Calculated properties

ZnGeAs2(110) with a ScSi(010) overlayer was studied in r²SCAN+rVV10, where its shortest nearest-neighbour distance across the interface equals 2.61 Å and its interface dipole equals -2.16 eV.
AuSn4(010) with a Li(110) overlayer, coincidence cell 2 was studied in r²SCAN+rVV10, where its work of separation per unit area equals 1.58 J/m², its shortest nearest-neighbour distance across the interface equals 2.63 Å and its contact potential difference Φ(Li) − Φ(AuSn4) equals -1.10 eV.